First-principles data

r²SCAN gives Ti6MoIn5 [No. 12] a nearest-neighbour Ti–Mo distance of 2.80 Å, a closest Ti–Ti contact distance of 2.85 Å, a nearest-neighbour Ti–In distance of 2.87 Å and a closest In–In contact distance of 2.97 Å.
r²SCAN gives Cs3ScF6 [No. 14] an average Bader volume of Cs of 36.2 Å3, an average Bader volume of Sc of 8.1 Å3 and an average Bader volume of F of 17.4 Å3.
r2SCAN+rVV10 predicts that Tl3CmS3 [No. 11] has a mean atoms-in-molecules (AIM) charge on Tl of 0.53 e, a mean net Bader charge per curium atom of 1.83 e and a mean atoms-in-molecules (AIM) charge on S of -1.14 e.
r2SCAN+rVV10 gives leiteite (ZnAs2O4) a B/G of 1.81, a longitudinal sound velocity vL of 3.84 km s⁻¹, a transverse sound velocity of 2.16 km s⁻¹, a mean sound velocity vm of 2.41 km s⁻¹, a Debye characteristic temperature of 297 K and a minimum lattice thermal conductivity κ_min of 0.78 W/(m·K).
r2SCAN+rVV10 gives Zr3Bi2Sb [No. 63] a single-crystal elastic constant C11 of 133 GPa, a single-crystal elastic constant C12 of 56.6 GPa, a single-crystal elastic constant C13 of 79.2 GPa, a single-crystal elastic constant C22 of 199 GPa, a single-crystal elastic constant C23 of 40.1 GPa and a single-crystal elastic constant C33 of 200 GPa.
r²SCAN gives BiPtS [P213] a single-crystal elastic constant C11 of 162 GPa, a single-crystal elastic constant C12 of 75.8 GPa and a single-crystal elastic constant C44 of 31.9 GPa.
r²SCAN predicts that La2Zn2O5 [No. 62] has a conduction-band effective mass along b of 0.45 m_e, an electron effective mass along [100] of 0.47 m_e and an electron effective mass along c of 0.51 m_e.
r2SCAN+rVV10 predicts that Rb3PaPo4 [Cmmm] has a volume per atom of 44.5 Å³/atom.